Computed values

Calculations on the gas-phase dissociative ionization e⁻ + MoCpH → MoCp⁺ + H + 2 e⁻ with PBE0-D3(BJ)//ωB97X-D3(BJ) (remark: not checked against measurements; a ground state's spin is unsure) yield a thermochemical threshold E<sub>th</sub>(0 K) of 8.78 eV.

Calculations on the dissociative attachment of a free electron to HfOI (gas phase, products HfO⁻ and I) with PBE0-D3(BJ)//ωB97X-D3(BJ) (remark: not checked against measurements; includes a large, rough spin-orbit shift) yield a thermochemical threshold E<sub>th</sub>(0 K) of 2.28 eV.

Calculations on the gas-phase ion-pair formation e⁻ + Al(EtCp)Me2 → Al(EtCp)Me⁺ + CH3⁻ + e⁻ with B2GP-PLYP-D3(BJ)//ωB97X-D3(BJ) (remark: not checked against measurements) yield a thermochemical threshold E<sub>th</sub>(0 K) of 8.13 eV.

With B2GP-PLYP-D3(BJ)//ωB97X-D3(BJ), we obtain for the gas-phase dissociative electron attachment e⁻ + As(vinyl)3 → As(vinyl)2⁻ + C2H3 (remark: not checked against measurements) a thermochemical threshold E<sub>th</sub>(0 K) of 1.59 eV.

Calculations on the gas-phase dissociative ionization e⁻ + C2HF3 → CF2=CH⁺ + F + 2 e⁻ (parent molecule: trifluoroethylene) with PBE0-D3(BJ)//ωB97X-D3(BJ) (remark: a ground state's spin is unsure) yield a thermochemical threshold E<sub>th</sub>(0 K) of 15.17 eV.

Calculations on the process BCl<sub>2</sub>I(g) + e⁻ → BClI(g) + Cl⁺(g) + 2e⁻ with PBE0-D3(BJ)//ωB97X-D3(BJ) (remark: not checked against measurements) yield a thermochemical threshold E<sub>th</sub>(0 K) of 17.92 eV.

Calculations on the gas-phase dissociative ionization e⁻ + TiCl3(OEt) → TiCl3⁺ + OEt + 2 e⁻ with PBE0-D3(BJ)//ωB97X-D3(BJ) (remark: not checked against measurements; a structure keeps a stray imaginary mode) yield a thermochemical threshold E<sub>th</sub>(0 K) of 12.87 eV.

Calculations on the gas-phase dissociative electron attachment e⁻ + CH2=CMeCOOMe → CH3C(CH2)CO2 + CH3⁻ (parent molecule: methyl methacrylate) with B2GP-PLYP-D3(BJ)//ωB97X-D3(BJ) (remark: not checked against measurements) yield a thermochemical threshold E<sub>th</sub>(0 K) of 3.65 eV.

Calculations on the gas-phase dissociative electron attachment e⁻ + Sn(OH)(OiPr) → Sn(OH) + OiPr⁻ with PBE0-D3(BJ)//ωB97X-D3(BJ) (remark: not checked against measurements) yield a thermochemical threshold E<sub>th</sub>(0 K) of 1.81 eV.

Calculations on the gas-phase dissociative electron attachment e⁻ + Si(nPr)Cl2 → Si(nPr)Cl⁻ + Cl with CCSD(T)//ωB97X-D3(BJ) (remark: not checked against measurements) yield a thermochemical threshold E<sub>th</sub>(0 K) of 2.41 eV.

With CCSD(T)//ωB97X-D3(BJ), we obtain for the process BiH<sub>2</sub>(g) + e⁻ → BiH(g) + H⁺(g) + 2e⁻ (remark: not checked against measurements) a thermochemical threshold E<sub>th</sub>(0 K) of 15.68 eV.

With CCSD(T)//ωB97X-D3(BJ), we obtain for the formation of the Se(NCO)⁺/H⁻ ion pair in electron collisions with free SeH(NCO) molecules (remark: not checked against measurements) a thermochemical threshold E<sub>th</sub>(0 K) of 11.37 eV.

Calculations on the gas-phase dissociative electron attachment e⁻ + FeCpCl(CO) → FeCp(CO) + Cl⁻ with B2GP-PLYP-D3(BJ)//ωB97X-D3(BJ) (remark: not checked against measurements; a ground state's spin is unsure; spin-contaminated) yield a thermochemical threshold E<sub>th</sub>(0 K) of 0.03 eV.

Calculations on the gas-phase ion-pair formation e⁻ + RuH2(CO)3 → RuH(CO)3⁺ + H⁻ + e⁻ with ωB97M-V//ωB97X-D3(BJ) (remark: not checked against measurements) yield a thermochemical threshold E<sub>th</sub>(0 K) of 9.31 eV.

With r2SCAN-D4//ωB97X-D3(BJ), we obtain for the gas-phase ion-pair formation e⁻ + triaz → (CH3)2CHNNNC(CH3)2⁺ + H⁻ + e⁻ (parent molecule: the neutral radical of the 1,3-diisopropyltriazenido ligand) (remark: not checked against measurements) a thermochemical threshold E<sub>th</sub>(0 K) of 8.52 eV.

Calculations on the gas-phase reaction e + SnH(OH)₂ → Sn(OH)₂ + H⁺ + 2e with B2GP-PLYP-D3(BJ)//ωB97X-D3(BJ) (remark: not checked against measurements) yield a thermochemical threshold E<sub>th</sub>(0 K) of 14.35 eV.

Calculations on the gas-phase dissociative ionization e⁻ + IrMeF3 → IrF3 + CH3⁺ + 2 e⁻ with PBE0-D3(BJ)//ωB97X-D3(BJ) (remark: not checked against measurements; a ground state's spin is unsure) yield a thermochemical threshold E<sub>th</sub>(0 K) of 12.19 eV.

With r2SCAN-D4//ωB97X-D3(BJ), we obtain for the gas-phase ion-pair formation e⁻ + Ru(MeCp) → Ru⁺ + MeCp⁻ + e⁻ (remark: not checked against measurements; an atom's spin-orbit lowering may be too small) a thermochemical threshold E<sub>th</sub>(0 K) of 9.08 eV.

Calculations on the reaction AsHI(g) + e⁻ → AsI(g) + H⁻(g) with ωB97M-V//ωB97X-D3(BJ) (remark: not checked against measurements) yield a thermochemical threshold E<sub>th</sub>(0 K) of 1.99 eV.

With B2GP-PLYP-D3(BJ)//ωB97X-D3(BJ), we obtain for the gas-phase dissociative electron attachment e⁻ + H2S2 → SH⁻ + SH (parent molecule: disulfane) (remark: not checked against measurements) a thermochemical threshold E<sub>th</sub>(0 K) of 0.38 eV.

With CCSD(T)//ωB97X-D3(BJ), we obtain for the gas-phase dissociative ionization e⁻ + GaMe2(NH3) → GaMe2⁺ + NH3 + 2 e⁻ (remark: not checked against measurements) a thermochemical threshold E<sub>th</sub>(0 K) of 6.54 eV.

With ωB97M-V//ωB97X-D3(BJ), we obtain for the gas-phase electron–SeO<sub>2</sub>Cl collision process yielding the SeOCl⁺ fragment ion, a neutral O atom and 2 free electrons (remark: not checked against measurements) a thermochemical threshold E<sub>th</sub>(0 K) of 11.85 eV.

With r2SCAN-D4//ωB97X-D3(BJ), we obtain for the gas-phase dissociative ionization e⁻ + AlH2(CF3) → AlH(CF3)⁺ (rearranged) + H + 2 e⁻ (remark: not checked against measurements) a thermochemical threshold E<sub>th</sub>(0 K) of 9.72 eV.

Calculations on dissociative electron ionisation of isolated B(CO) (products: B, CO⁺, 2 e⁻) with PBE0-D3(BJ)//ωB97X-D3(BJ) (remark: not checked against measurements) yield a thermochemical threshold E<sub>th</sub>(0 K) of 15.61 eV.

Calculations on the gas-phase dissociative ionization e⁻ + SiMe3(SH) → SiMe2(SH) + CH3⁺ + 2 e⁻ with B2GP-PLYP-D3(BJ)//ωB97X-D3(BJ) (remark: not checked against measurements) yield a thermochemical threshold E<sub>th</sub>(0 K) of 13.55 eV.

With PBE0-D3(BJ)//ωB97X-D3(BJ), we obtain for dissociative electron ionisation of isolated Ru(C<sub>2</sub>H<sub>4</sub>) (products: Ru, C<sub>2</sub>H<sub>4</sub>⁺, 2 e⁻) (remark: not checked against measurements; an atom's spin-orbit lowering may be too small) a thermochemical threshold E<sub>th</sub>(0 K) of 11.76 eV.

Calculations on the gas-phase dissociative electron attachment e⁻ + BH2F → BHF + H⁻ with B2GP-PLYP-D3(BJ)//ωB97X-D3(BJ) (remark: not checked against measurements) yield a thermochemical threshold E<sub>th</sub>(0 K) of 3.88 eV.

With CCSD(T)//ωB97X-D3(BJ), we obtain for the gas-phase dissociative ionization e⁻ + LuI2 → LuI⁺ + I + 2 e⁻ (remark: not checked against measurements) a thermochemical threshold E<sub>th</sub>(0 K) of 9.98 eV.

With CCSD(T)//ωB97X-D3(BJ), we obtain for the gas-phase dissociative electron attachment e⁻ + SiMe(OEt)2 → Si(OEt)2 + CH3⁻ (remark: not checked against measurements) a thermochemical threshold E<sub>th</sub>(0 K) of 1.61 eV.

With CCSD(T)//ωB97X-D3(BJ), we obtain for the process CH<sub>2</sub>I(g) + e⁻ → CH<sub>2</sub>(g) + I⁺(g) + 2e⁻ (remark: not checked against measurements) a thermochemical threshold E<sub>th</sub>(0 K) of 13.00 eV.

With r2SCAN-D4//ωB97X-D3(BJ), we obtain for the gas-phase ion-pair formation e⁻ + SiCl2(OiPr) → SiCl(OiPr)⁺ + Cl⁻ + e⁻ (remark: not checked against measurements) a thermochemical threshold E<sub>th</sub>(0 K) of 8.01 eV.

With r2SCAN-D4//ωB97X-D3(BJ), we obtain for the gas-phase ion-pair formation e⁻ + ReI2 → ReI⁺ + I⁻ + e⁻ (remark: not checked against measurements) a thermochemical threshold E<sub>th</sub>(0 K) of 7.92 eV.